Calculated properties

Ge3As2P in C2/m | PET-OMat-S+D3(BJ) (machine-learned potential) (remark: doubtful: it relaxed to a cell whose proportions differ from the given one's by over 8%) | bulk modulus 42 GPa
Ta3Nb2VAs3P3 in C2 | SevenNet-l3i5 (machine-learned potential) | bulk modulus 172 GPa
PbAl2ZrO6 in P-3m1 | MACE-MPA-0 (machine-learned potential) | bulk modulus 135 GPa
Hf3Zr3CoSb2 in P-62m | PBEsol | bulk modulus 131 GPa
Rb2MgCrH6 in P-3m1 | SevenNet-l3i5 (machine-learned potential) | bulk modulus 13 GPa
AlGaSiO5 in Cmc21 | MACE-MPA-0 (machine-learned potential) | bulk modulus 209 GPa
Sc3InSi4O14 in R-3m | r2SCAN | bulk modulus 266 GPa
Fe6CoNi5Pt2 in Amm2 | EAM (force field) | bulk modulus 173 GPa